Calculated properties

formula, space group, case, theory, result
NbVW, I4mm, -, HSE06, average DOS within approximately ±0.2 eV of the Fermi level 0.874 states/eV per atom; Fermi velocity averaged over the Fermi surface 5.145 10⁵ m/s; C11 307.9 GPa; C12 205.5 GPa; C13 172.4 GPa; C33 333.8 GPa
Al3P2As, #119, at 1 GPa, r²SCAN, a 3.903 Å; unit-cell parameter c 16.55 Å; volumetric mass density 2.870 g/cm^3; avg. NN distance r_NN 2.380 Å; shortest Al–neighbor distance in the first coordination shell 2.371 Å; longest center-to-vertex distance in the Al coordination polyhedron 2.427 Å